Formula	Symmetry	Case	Method	Remark	Isotropic ²⁹Si hyperfine parameter A_iso [MHz]	Anisotropic ²⁹Si hyperfine constant b (A∥ = a + 2b) [MHz]
4H-carborundum	-	Ga_Si-Cl_C associate, 4H polytype, charge -1, spin 1/2, on the hexagonal site of C and the hexagonal site of Si, about C1 symmetry, nucleus: Si with 3 C at 1.83 to 1.84 Å, 1 Cl at 2.45 Å and 3 Si at 2.63 to 2.64 Å, with the most spin	DD-PBE0 on HSE06 geometries	the isotropic part lacks core polarization	-96.7	-41.2
diamond cubic Si	Fd-3m	vacancy of Si next to interstitial Li, charge +1, spin 1, about C3v symmetry, nucleus: Si with 4 Si at 2.35 to 2.39 Å, 6.68 Å from the atom with the most spin, mean of 3 alike	r2SCAN on HSE06 geometries	the isotropic part lacks core polarization	2.33	0.88
β-trisilicon tetranitride	-	Si_N-C_N associate, charge -1, spin 1/2, on the N site with 3 Si at a mean 1.73 Å and the N site with 3 Si at a mean 1.73 Å, about C1 symmetry, nucleus: Si with 4 N at 1.69 to 1.74 Å, 3.05 Å from the atom with the most spin	DD-PBE0 on HSE06 geometries	this charge is never the stable one; the isotropic part lacks core polarization	-50.4	-2.29
alpha-quartz silicon(IV) oxide	P3221, No. 154	Cd_Si defect, charge +1, spin 3/2, about C1 symmetry, nucleus: Si with 4 O at 1.59 to 1.66 Å, 3.78 Å from the atom with the most spin	DFT-HSE06	a lower, rearranged state exists; the isotropic part lacks core polarization	11.7	-0.46
zincblende GeSi	F-43m, No. 216	W_i defect, an ordered alloy, charge +1, spin 1/2, about C3v symmetry, nucleus: Si with 4 Ge at 2.40 to 2.41 Å, 6.04 Å from the atom with the most spin, mean of 3 alike	r2SCAN on HSE06 geometries	sensitive to the k-mesh; the isotropic part lacks core polarization	-6.36	-1.32